Relaxed structures from a DFT study of interstitial F near the interface of amorphous Al2O3 on amorphous InGaZn4O7

They can include metastable forms and reference structures, such as a clean host or a free molecule. Learned potentials proposed many of the starting structures, and made any amorphous part.

A periodic cell (Al52FGa11In11O155Zn44, charge +1), relaxed in HSE06:
274
Lattice="11 0 0 0 11 0 0 0 25.5228" pbc="T T T"
Al 3.68 1.357 0.022
Zn 3.614 4.406 0.073
Zn 0.609 1.347 0.208
O 5.567 3.919 0.18
O 8.593 7.746 0.189
Al 10.739 4.586 0.334
Zn 2.256 7.017 0.402
Zn 5.123 8.664 0.405
Ga 6.695 0.508 0.531
Zn 10.544 7.905 0.457
O 7.048 9.738 0.602
In 7.606 5.817 0.689
O 3.235 8.861 0.782
O 3.019 5.626 1.423
O 6.043 7.202 1.427
Zn 8.655 2.323 1.457
O 3.969 1.888 1.681
O 10.463 1.559 1.82
O 6.901 1.381 2.131
O 7.774 3.997 2.077
O 10.893 4.477 2.113
O 0.893 7.601 2.072
In 7.758 8.444 2.134
In 5.726 3.198 2.283
Zn 4.487 6.528 2.377
Zn 1.381 5.697 2.56
O 8.704 6.593 2.565
Zn 2.369 8.921 2.621
Zn 10.725 10.891 2.797
Ga 3.058 0.969 3.023
O 9.537 9.355 2.953
O 1.684 10.707 2.97
Zn 0.349 2.797 3.15
O 4.877 4.879 3.312
Zn 10.484 7.673 3.496
O 3.797 7.914 3.599
In 8.926 4.827 3.654
O 6.957 9.567 3.655
O 4.418 0.005 3.779
Zn 6.326 0.628 3.843
O 2.186 2.454 3.781
O 5.511 2.529 4.368
O 1.952 5.467 4.427
Zn 5.255 8.965 4.431
In 3.429 3.868 4.632
Ga 8.645 9.995 4.607
O 10.189 3.387 4.67
O 10.258 0.156 4.77
Zn 5.729 5.743 4.843
O 0.917 8.364 4.794
O 9.947 6.303 5.028
Zn 2.604 7.308 5.044
Zn 0.975 10.303 5.239
O 7.555 5.027 5.276
O 7.663 0.414 5.356
Zn 4.27 0.553 5.643
O 6.328 7.388 5.567
In 0.368 4.84 5.707
O 8.909 8.618 5.813
Zn 9.39 1.589 5.877
Ga 8.094 6.852 5.92
O 2.42 0.275 6.114
O 4.633 4.642 6.082
In 6.425 3.239 6.181
O 4.971 9.762 6.183
In 10.752 7.92 6.536
O 1.798 3.629 6.619
O 3.234 7.723 6.809
Zn 1.513 1.699 6.934
Zn 6.577 10.79 6.867
O 5.377 1.463 6.989
O 8.164 2.481 7.129
Zn 5.327 8.138 7.229
O 0.767 9.504 7.318
Zn 2.869 9.633 7.316
O 0.521 6.159 7.41
O 10.684 1.538 7.495
O 8.658 6.834 7.738
Zn 4.653 5.116 7.968
O 6.215 4.028 8.21
Zn 2.309 6.8 8.185
O 6.658 9.564 8.352
Zn 10.972 10.85 8.425
Zn 4.229 1.216 8.525
Zn 9.667 2.854 8.527
Ga 1.933 3.861 8.476
O 5.539 6.751 8.549
O 2.532 2.131 8.742
Zn 6.973 2.346 8.788
Zn 7.257 5.591 8.861
Zn 10.188 5.71 8.921
O 3.814 10.331 8.896
O 3.066 5.14 9.08
In 8.211 8.463 9.09
O 0.376 3.996 9.417
O 8.76 4.431 9.393
O 9.435 10.093 9.491
O 2.306 7.709 9.822
O 5.654 1.388 9.897
Zn 5.61 10.216 10.008
O 1.102 10.962 10.017
O 8.552 1.983 10.059
O 10.392 7.112 10.239
O 7.459 7.043 10.396
Zn 5.452 7.267 10.412
In 2.764 9.597 10.599
Ga 8.518 0.282 10.722
In 2.075 1.68 10.771
Ga 1.04 7.222 11.019
Zn 10.761 9.832 11.001
Ga 8.4 3.631 11.126
Zn 3.427 5.073 11.177
O 4.661 8.839 11.224
O 7.159 10.231 11.191
O 3.6 3.156 11.281
Ga 5.324 2.452 11.369
O 6.586 3.845 11.43
Zn 0.349 4.386 11.383
Zn 8.901 6.934 11.693
O 3.104 0.25 11.838
O 9.557 4.942 11.891
O 1.077 8.81 11.921
O 9.823 0.179 12.03
O 4.857 6.11 11.962
O 0.726 2.6 12.071
O 1.634 5.773 12.068
O 9.213 8.589 12.631
Ga 10.288 1.696 12.844
O 8.62 2.494 12.768
Zn 6.416 5.293 12.775
O 5.358 1.498 12.949
Zn 7.53 9.488 12.931
Zn 4.488 7.82 12.954
Al 3.895 0.532 13.336
Zn 10.856 8.889 13.526
O 7.87 6.268 13.656
Zn 9.751 5.469 13.758
O 2.74 7.606 13.827
Al 1.662 6.16 14.004
Zn 1.61 2.795 14.055
O 6.116 8.279 14.059
Zn 4.772 2.812 14.277
O 0.75 4.606 14.326
O 4.075 10.021 14.27
O 3.135 1.702 14.379
Ga 8.067 3.005 14.43
O 6.441 3.937 14.446
F 3.421 4.347 14.376
O 0.057 7.047 14.39
O 10.978 1.643 14.511
O 7.037 10.55 14.508
O 1.097 9.963 14.563
Al 2.612 9.079 14.82
O 9.364 4.085 14.986
Al 7.286 7.29 14.98
Al 5.601 9.721 15.187
Al 0.247 0.208 15.486
O 9.637 10.508 15.743
Al 7.986 0.135 15.791
O 2.299 5.966 15.842
O 7.933 1.854 15.905
Al 10.88 4.057 15.935
O 3.766 6.161 16.017
Al 10.422 7.244 16.018
O 8.736 7.928 16.002
Al 6.236 4.545 16.124
Al 3.093 4.314 16.239
O 6.416 6.277 16.164
O 1.61 3.297 16.294
O 4.781 3.387 16.372
O 5.414 0.193 16.543
O 2.851 8.809 16.484
O 5.986 8.724 16.642
O 10.353 5.693 16.767
O 0.805 0.645 17.025
O 7.603 4.165 17.134
O 0.038 8.506 17.069
Al 9.352 9.364 17.112
Al 4.974 1.749 17.249
O 10.03 3.272 17.347
O 7.802 10.447 17.426
Al 1.659 2.015 17.529
Al 8.238 2.551 17.534
Al 8.927 5.206 17.725
Al 3.459 6.423 17.763
Al 6.412 7.333 17.775
Al 1.708 8.81 17.753
O 3.345 1.516 17.935
Al 6.07 10.074 17.878
O 3.106 4.702 18.018
O 6.36 2.272 18.281
O 5.034 6.484 18.537
O 7.851 6.479 18.46
O 2.284 7.333 18.599
O 9.06 1.791 18.942
O 9.611 9.617 18.865
O 2.096 10.099 18.887
O 1.24 2.889 19.012
O 6.093 8.73 19.082
O 5.122 0.044 19.25
Al 3.337 0.297 19.247
Al 10.397 3.116 19.169
O 9.288 4.559 19.352
Al 9.256 0.198 19.58
Al 2.577 4.135 19.622
Al 5.867 3.077 19.76
O 4.069 3.089 20.134
O 6.526 4.677 20.114
O 1.168 5.305 20.074
Al 8.188 5.66 20.205
Al 5.246 5.881 20.192
Al 10.046 8.545 20.153
O 0.754 8.414 20.299
Al 2.002 7.006 20.355
O 10.836 0.33 20.457
O 9.229 7.107 20.477
O 3.598 5.556 20.636
Al 5.137 8.612 20.58
Al 1.273 10.14 20.551
O 7.863 10.905 20.631
Al 6.16 0.298 20.76
O 2.603 0.364 20.861
O 10.622 3.028 21.006
O 3.392 8.317 20.962
O 6.004 2.004 21.149
O 5.936 7.13 21.225
Al 0.598 4.418 21.464
O 9.589 9.266 21.715
O 5.424 9.972 21.65
Al 10.848 1.489 21.831
Al 4.395 2.593 21.875
O 2.221 3.794 22.016
O 8.422 5.588 22.064
O 1.887 6.639 22.144
Al 9.053 7.321 22.236
Al 8.445 10.511 22.343
Al 3.321 5.332 22.521
O 1.051 10.079 22.458
O 9.308 1.161 22.619
Al 2.465 0.317 22.655
O 4.079 1.142 22.82
O 4.785 4.083 22.799
Al 3.049 8.066 22.754
O 1.199 1.637 22.99
O 10.813 4.85 22.987
O 7.673 7.993 23.027
O 6.92 0.306 23.108
Al 6.033 7.23 23.129
O 4.272 6.813 23.15
O 10.49 7.508 23.271
O 7.591 3.397 23.409
Al 8.987 4.61 23.376
Al 10.678 9.318 23.424
Al 5.169 10.559 23.406
O 3.367 9.825 23.483
Al 7.944 1.687 23.611
Al 0.873 6.375 23.672
Al 1.735 3.287 23.789
Al 6.084 4.235 24.022
O 9.037 9.951 23.977
O 2.328 5.091 24.082
O 5.8 8.858 24.122
O 6.604 5.889 24.221
O 2.002 7.868 24.215
Al 7.748 8.902 24.602
O 3.121 2.764 24.743
Al 2.177 9.572 24.995
O 5.101 0.395 25.117
O 0.471 3.176 25.099
O 9.115 4.733 25.149
O 0.363 9.519 25.124
O 8.056 1.51 25.322
O 2.229 0.343 25.406
O 0.387 6.157 25.42

A periodic cell (Al52FGa11In11O155Zn44, charge +1), relaxed in HSE06:
274
Lattice="11 0 0 0 11 0 0 0 25.5228" pbc="T T T"
Al 3.673 1.359 0.03
Zn 3.608 4.409 0.082
Zn 0.6 1.35 0.215
O 5.565 3.937 0.19
O 8.581 7.746 0.184
Al 10.725 4.59 0.335
Zn 2.246 7.022 0.409
Zn 5.115 8.66 0.398
Ga 6.686 0.505 0.531
Zn 10.532 7.915 0.46
O 7.033 9.734 0.599
In 7.591 5.814 0.695
O 3.231 8.869 0.785
O 3.012 5.631 1.428
O 6.034 7.2 1.425
Zn 8.65 2.316 1.46
O 3.973 1.886 1.687
O 10.459 1.557 1.827
O 6.898 1.376 2.13
O 7.773 3.99 2.083
O 10.888 4.477 2.115
O 0.891 7.604 2.075
In 7.754 8.443 2.131
In 5.726 3.196 2.292
Zn 4.483 6.525 2.384
Zn 1.377 5.697 2.567
O 8.691 6.59 2.562
Zn 2.371 8.921 2.627
Zn 10.731 10.889 2.802
O 9.539 9.351 2.949
Ga 3.063 0.967 3.031
O 1.688 10.707 2.973
Zn 0.352 2.795 3.154
O 4.872 4.875 3.317
Zn 10.487 7.676 3.503
O 3.8 7.915 3.604
In 8.934 4.823 3.651
O 6.962 9.569 3.654
O 4.423 0.004 3.787
Zn 6.331 0.627 3.849
O 2.19 2.453 3.783
O 5.523 2.524 4.374
O 1.956 5.467 4.432
Zn 5.26 8.966 4.429
In 3.427 3.865 4.648
Ga 8.65 9.99 4.606
O 10.198 3.386 4.675
O 10.266 0.147 4.773
Zn 5.739 5.734 4.844
O 0.924 8.362 4.799
O 9.954 6.3 5.022
Zn 2.61 7.308 5.052
O 7.564 5.018 5.277
Zn 0.983 10.298 5.253
O 7.672 0.409 5.359
O 6.342 7.383 5.556
Zn 4.279 0.545 5.655
In 0.376 4.833 5.713
O 8.918 8.614 5.811
Zn 9.402 1.571 5.889
Ga 8.107 6.846 5.913
O 2.433 0.261 6.125
O 4.646 4.637 6.089
In 6.438 3.233 6.184
O 4.989 9.757 6.187
In 10.76 7.917 6.542
O 1.816 3.612 6.614
O 3.248 7.72 6.814
Zn 1.518 1.683 6.94
Zn 6.591 10.784 6.873
O 5.389 1.458 6.998
O 8.182 2.478 7.131
Zn 5.338 8.127 7.215
O 0.779 9.497 7.329
Zn 2.873 9.624 7.346
O 0.537 6.155 7.405
O 10.695 1.508 7.507
O 8.681 6.828 7.73
Zn 4.668 5.106 7.977
O 6.229 4.017 8.216
Zn 2.326 6.786 8.19
O 6.678 9.561 8.359
Zn 4.244 1.21 8.537
Zn 9.691 2.848 8.525
Ga 1.959 3.84 8.474
O 5.572 6.744 8.531
Zn 0.004 10.832 8.466
O 2.533 2.104 8.753
Zn 6.994 2.339 8.789
Zn 7.277 5.582 8.86
Zn 10.2 5.708 8.915
O 3.82 10.33 8.922
O 3.079 5.127 9.081
In 8.234 8.453 9.083
O 0.381 3.981 9.379
O 8.774 4.426 9.396
O 9.463 10.07 9.508
O 2.327 7.718 9.816
O 5.69 1.355 9.901
Zn 5.638 10.205 10.015
O 8.575 1.977 10.059
O 1.11 10.929 10.072
O 10.419 7.105 10.239
O 7.489 7.04 10.399
Zn 5.475 7.278 10.381
In 2.785 9.592 10.639
Ga 8.538 0.273 10.706
In 2.098 1.645 10.797
Ga 1.073 7.203 11.011
Ga 8.422 3.618 11.127
Zn 10.749 9.782 11.072
O 3.637 3.108 11.243
Zn 3.464 5.028 11.217
O 4.689 8.84 11.231
O 7.191 10.216 11.202
Zn 0.362 4.357 11.334
Ga 5.358 2.408 11.376
O 6.607 3.816 11.433
Zn 8.935 6.925 11.698
O 3.091 0.228 11.933
O 9.588 4.922 11.886
O 4.914 6.111 11.904
O 1.129 8.777 11.947
O 9.812 0.173 12.039
O 1.649 5.73 12.019
O 0.723 2.584 12.064
O 9.314 8.581 12.639
Zn 6.46 5.306 12.732
O 8.622 2.494 12.789
Ga 10.284 1.684 12.854
Zn 4.556 7.791 12.935
Zn 7.634 9.502 12.937
O 5.344 1.524 12.996
Al 3.896 0.544 13.422
O 7.921 6.259 13.627
Zn 10.979 8.776 13.57
Zn 9.842 5.44 13.746
F 3.325 4.612 13.789
O 2.838 7.519 13.843
Zn 1.589 2.782 14.048
Al 1.871 5.957 13.95
Zn 4.664 2.998 14.148
O 6.168 8.29 14.054
O 3.153 1.786 14.415
Ga 8.03 3.034 14.431
O 6.398 3.978 14.437
O 0.757 4.542 14.357
O 0.167 6.966 14.414
O 4.069 10.016 14.385
O 0.036 1.555 14.492
O 7.084 10.563 14.498
O 1.191 9.841 14.709
Al 7.337 7.276 14.949
Al 2.695 8.924 14.903
O 9.364 4.077 14.981
Al 5.662 9.731 15.178
Al 0.292 0.146 15.501
O 9.665 10.487 15.734
Al 8.033 0.155 15.78
O 2.446 5.8 15.803
O 7.93 1.868 15.901
Al 10.865 4.05 15.958
O 3.924 5.962 15.951
Al 10.458 7.216 16.002
O 8.771 7.916 15.976
Al 6.182 4.591 16.111
O 6.447 6.314 16.154
O 4.724 3.391 16.343
O 1.606 3.281 16.365
O 5.422 0.205 16.541
Al 3.088 4.238 16.502
O 2.893 8.409 16.579
O 5.974 8.757 16.65
O 10.343 5.682 16.786
O 0.8 0.608 17.053
O 7.572 4.186 17.099
O 0.044 8.487 17.073
Al 9.359 9.348 17.1
Al 4.958 1.752 17.219
O 10.016 3.254 17.352
O 7.82 10.456 17.406
Al 8.211 2.574 17.531
Al 1.616 1.987 17.583
Al 3.405 6.653 17.564
Al 8.881 5.236 17.717
Al 6.396 7.375 17.769
Al 1.67 8.747 17.823
O 3.332 1.529 17.935
Al 6.09 10.108 17.882
O 3.117 4.829 18.119
O 6.322 2.311 18.257
O 7.82 6.507 18.457
O 4.954 6.611 18.485
O 2.208 7.277 18.641
O 9.023 1.801 18.945
O 9.606 9.617 18.854
O 2.137 10.085 18.857
O 1.215 2.904 19.039
O 6.121 8.775 19.092
Al 10.36 3.133 19.18
O 5.131 0.075 19.251
Al 3.352 0.307 19.251
O 9.228 4.562 19.337
Al 9.245 0.203 19.564
Al 5.825 3.104 19.744
Al 2.553 4.186 19.67
O 4.035 3.101 20.145
O 6.459 4.721 20.06
O 1.117 5.31 20.113
Al 5.175 5.932 20.117
Al 8.139 5.68 20.199
Al 10.03 8.552 20.152
O 0.741 8.434 20.279
O 10.832 0.339 20.437
Al 1.987 6.988 20.376
O 9.212 7.111 20.471
Al 1.269 10.144 20.541
Al 5.129 8.633 20.571
O 7.859 10.911 20.626
O 3.566 5.575 20.669
Al 6.162 0.321 20.776
O 2.59 0.365 20.848
O 10.578 3.033 21.018
O 3.38 8.332 20.963
O 5.999 2.034 21.135
O 5.907 7.135 21.198
Al 0.559 4.412 21.489
O 5.408 9.99 21.646
O 9.58 9.272 21.711
Al 10.836 1.487 21.826
Al 4.392 2.606 21.877
O 2.193 3.807 22.028
O 8.396 5.59 22.055
O 1.871 6.662 22.163
Al 9.041 7.321 22.231
Al 8.434 10.513 22.338
O 1.037 10.088 22.448
Al 3.311 5.343 22.538
Al 2.455 0.323 22.648
O 9.302 1.157 22.62
O 4.068 1.149 22.807
O 4.766 4.087 22.814
Al 3.037 8.079 22.758
O 1.191 1.641 22.983
O 10.782 4.864 23.003
O 7.657 7.998 23.011
O 6.905 0.323 23.086
Al 6.019 7.231 23.109
O 4.26 6.825 23.158
O 10.473 7.517 23.271
O 7.576 3.399 23.411
Al 8.958 4.623 23.381
Al 10.664 9.326 23.422
Al 5.156 10.566 23.402
O 3.352 9.837 23.484
Al 7.938 1.691 23.609
Al 0.856 6.386 23.682
Al 1.729 3.289 23.797
Al 6.072 4.242 24.027
O 9.017 9.951 23.973
O 2.315 5.098 24.093
O 5.791 8.865 24.113
O 6.6 5.894 24.209
O 1.991 7.88 24.226
Al 7.732 8.897 24.596
O 3.115 2.767 24.751
Al 2.166 9.581 25.003
O 5.096 0.406 25.109
O 0.461 3.179 25.101
O 0.348 9.532 25.122
O 9.098 4.734 25.155
O 8.048 1.506 25.32
O 2.221 0.349 25.416
O 0.37 6.165 25.426

A periodic cell (Al52FGa11In11O155Zn44, net moment 1 μB), relaxed in HSE06:
274
Lattice="11 0 0 0 11 0 0 0 25.5228" pbc="T T T"
Al 3.639 1.365 0.017
Zn 3.583 4.406 0.036
Zn 0.567 1.345 0.182
O 5.53 3.894 0.167
O 8.576 7.773 0.176
Al 10.71 4.596 0.327
Zn 2.251 6.996 0.367
Zn 10.533 7.915 0.413
Zn 5.104 8.654 0.367
Ga 6.667 0.517 0.497
O 7.028 9.749 0.57
In 7.593 5.842 0.662
O 3.217 8.858 0.772
Zn 8.63 2.321 1.417
O 3.003 5.623 1.418
O 6.024 7.215 1.42
O 3.954 1.881 1.679
O 10.436 1.561 1.818
O 6.882 1.38 2.103
O 7.765 4.004 2.051
O 10.872 4.487 2.109
O 0.871 7.609 2.072
In 7.745 8.466 2.109
In 5.713 3.204 2.259
Zn 4.468 6.534 2.368
Zn 1.365 5.709 2.556
O 8.682 6.608 2.56
Zn 2.353 8.916 2.605
Zn 10.706 10.903 2.802
Ga 3.038 0.966 3.017
O 9.519 9.367 2.955
O 1.665 10.698 2.997
Zn 0.327 2.803 3.143
O 4.859 4.882 3.301
Zn 10.463 7.679 3.492
In 8.917 4.83 3.636
O 3.776 7.913 3.605
O 6.938 9.577 3.64
O 4.396 0.016 3.794
Zn 6.303 0.643 3.834
O 2.168 2.454 3.776
O 5.527 2.54 4.351
O 1.936 5.462 4.432
Zn 5.25 8.957 4.425
In 3.419 3.865 4.618
Ga 8.619 9.997 4.605
O 10.179 3.394 4.668
O 10.237 0.157 4.784
Zn 5.722 5.728 4.835
O 0.889 8.357 4.817
O 9.932 6.301 5.03
Zn 2.582 7.311 5.054
Zn 0.952 10.293 5.238
O 7.546 5.019 5.267
O 7.639 0.415 5.359
O 6.311 7.376 5.562
Zn 4.227 0.516 5.665
In 0.356 4.83 5.72
O 8.883 8.619 5.808
Zn 9.374 1.557 5.92
Ga 8.08 6.845 5.909
O 2.383 0.246 6.145
O 4.619 4.63 6.077
In 6.415 3.222 6.182
O 4.979 9.749 6.179
O 1.767 3.599 6.648
In 10.719 7.907 6.555
O 3.201 7.717 6.83
Zn 6.554 10.805 6.878
O 5.331 1.464 6.988
Zn 1.477 1.669 6.974
O 8.151 2.471 7.149
Zn 5.287 8.137 7.225
O 0.506 6.146 7.426
O 0.726 9.482 7.367
Zn 2.796 9.611 7.371
O 10.657 1.492 7.553
O 8.665 6.845 7.728
Zn 4.652 5.121 7.961
O 6.221 4.04 8.201
Zn 2.287 6.779 8.216
O 6.64 9.614 8.389
Ga 1.934 3.826 8.505
O 5.548 6.758 8.537
Zn 10.972 10.815 8.529
Zn 4.213 1.187 8.551
Zn 9.665 2.846 8.565
O 2.5 2.086 8.786
Zn 6.966 2.373 8.822
Zn 7.27 5.591 8.87
O 3.776 10.307 8.917
Zn 10.21 5.702 8.97
O 3.075 5.112 9.08
In 8.189 8.474 9.056
O 0.379 3.979 9.448
O 8.767 4.439 9.422
O 9.422 10.061 9.549
O 5.651 1.38 9.909
O 2.325 7.662 9.87
O 8.539 1.999 10.084
Zn 5.615 10.224 10.073
O 1.064 10.905 10.137
O 10.438 7.083 10.3
O 7.475 7.061 10.381
Zn 5.455 7.269 10.402
In 2.752 9.564 10.643
Ga 8.501 0.288 10.72
In 2.06 1.638 10.832
Ga 1.08 7.181 11.099
Ga 8.402 3.646 11.181
Zn 3.457 5.046 11.2
O 4.679 8.839 11.234
Zn 10.682 9.742 11.18
O 3.606 3.125 11.291
O 7.155 10.261 11.279
Ga 5.335 2.44 11.396
O 6.575 3.855 11.414
Zn 0.348 4.356 11.417
Zn 8.901 6.966 11.698
O 3.172 0.225 11.848
O 9.58 4.936 11.944
O 4.883 6.124 11.945
O 1.135 8.768 12.007
O 9.765 0.21 12.052
O 0.689 2.563 12.118
O 1.681 5.703 12.105
O 9.35 8.637 12.627
O 8.55 2.527 12.834
Zn 6.414 5.304 12.791
Ga 10.2 1.711 12.899
O 5.42 1.489 12.981
Zn 4.65 7.846 12.986
Zn 7.693 9.616 13.027
Al 3.966 0.497 13.347
O 7.895 6.365 13.562
Zn 10.965 8.715 13.674
Zn 9.693 5.621 13.822
O 2.912 7.537 13.877
Al 1.902 6.041 14.032
Zn 1.588 2.592 14.093
O 6.23 8.375 14.103
F 3.103 4.586 14.198
O 3.182 1.693 14.321
Zn 4.82 2.798 14.324
O 0.202 6.865 14.339
O 4.157 10.02 14.349
O 6.391 4.093 14.444
O 0.708 4.399 14.379
O 10.989 1.48 14.507
Ga 7.979 3.09 14.509
O 7.228 10.597 14.665
O 1.215 9.795 14.753
O 9.455 4.063 14.882
Al 2.788 8.961 14.912
Al 7.492 7.411 14.966
Al 5.736 9.809 15.257
Al 0.341 0.126 15.552
O 7.912 1.906 15.924
O 8.916 7.976 15.856
Al 8.107 0.186 16.023
Al 10.82 3.938 16.033
O 1.944 5.992 15.96
O 9.739 10.505 15.999
Al 6.004 4.851 16.117
O 4.429 5.694 16.079
Al 0.366 6.773 16.146
O 4.678 3.249 16.228
O 1.63 3.313 16.243
Al 3.109 4.43 16.233
O 6.832 6.439 16.249
O 5.373 0.22 16.576
O 3.139 8.458 16.557
O 6.208 8.899 16.718
O 10.294 5.579 16.788
O 1.002 0.617 17.012
O 7.503 4.225 17.022
O 0.371 8.295 17.046
Al 9.736 9.017 16.96
Al 4.938 1.799 17.226
O 10.025 3.025 17.287
Al 3.559 6.537 17.429
Al 1.689 2.068 17.526
Al 8.102 2.621 17.59
Al 8.7 5.403 17.61
Al 6.467 7.481 17.809
Al 1.949 8.722 17.841
O 7.749 10.926 17.763
O 3.347 1.585 17.981
O 3.141 4.768 17.989
Al 6.085 10.232 17.984
O 6.276 2.389 18.276
O 5.052 6.62 18.478
O 7.83 6.611 18.587
O 2.428 7.238 18.611
O 9.551 9.439 18.685
O 2.237 10.089 18.858
O 8.929 1.876 19.037
O 1.201 2.96 18.964
Al 10.315 3.108 19.105
O 6.068 8.845 19.128
Al 8.974 0.123 19.233
O 9.195 4.563 19.169
O 5.114 0.16 19.32
Al 3.351 0.386 19.278
Al 2.568 4.205 19.535
Al 5.801 3.132 19.778
O 4.006 3.126 20.141
O 6.485 4.73 20.094
O 1.171 5.319 20.075
Al 5.221 5.962 20.103
Al 10.049 8.517 20.083
Al 8.208 5.648 20.182
O 0.775 8.433 20.17
O 10.72 0.257 20.294
Al 2.058 6.983 20.333
O 9.38 7.008 20.488
Al 1.216 10.168 20.451
O 3.601 5.594 20.648
Al 5.093 8.657 20.587
O 7.804 10.849 20.573
O 2.489 0.435 20.823
Al 6.144 0.356 20.847
O 10.588 3.041 20.945
O 3.36 8.342 20.977
O 5.954 2.074 21.182
O 5.89 7.173 21.218
Al 0.6 4.39 21.428
Al 10.781 1.445 21.676
O 9.549 9.203 21.658
O 5.334 10.014 21.661
Al 4.304 2.638 21.875
O 2.214 3.786 22.04
O 8.391 5.578 22.046
O 1.866 6.658 22.139
Al 9.056 7.32 22.205
Al 8.447 10.513 22.239
O 0.986 10.086 22.387
O 9.271 1.156 22.539
Al 3.309 5.35 22.515
Al 2.381 0.336 22.609
Al 3.011 8.08 22.747
O 3.995 1.162 22.798
O 4.743 4.096 22.83
O 1.099 1.636 22.938
O 6.879 0.327 23.019
O 10.808 4.832 22.962
O 7.661 7.951 23.024
Al 6.005 7.23 23.1
O 4.24 6.836 23.172
Al 8.979 4.604 23.349
O 10.466 7.51 23.284
O 7.581 3.399 23.405
Al 10.649 9.323 23.381
Al 5.104 10.58 23.387
O 3.297 9.852 23.483
Al 7.927 1.679 23.553
Al 0.85 6.373 23.652
Al 1.665 3.283 23.765
O 9.001 9.963 23.903
Al 6.068 4.231 24.013
O 2.297 5.106 24.083
O 5.78 8.88 24.092
O 6.56 5.892 24.229
O 1.965 7.883 24.214
Al 7.727 8.912 24.556
O 3.037 2.757 24.75
Al 2.145 9.583 24.994
O 5.07 0.421 25.086
O 0.413 3.175 25.091
O 9.096 4.757 25.127
O 0.325 9.548 25.09
O 8.037 1.497 25.275
O 0.366 6.161 25.414
O 2.195 0.339 25.459
